At the LDA level, an I-for-Te substitution in HfZrSe₂Te₂ [P2/m, no. 10] (sublattice concentration 1/8) (remark: doubtful: it includes the strain energy of another functional's geometry) shows a substitution energy of -0.79 eV. At the LDA level, a Mo-for-Ta substitution in tantalum niobium nitride TaNb₂N₃ [P6̄m2, no. 187] (sublattice concentration 1/4) (remark: doubtful: it includes the strain energy of another functional's geometry) shows a substitution energy of 1.33 eV.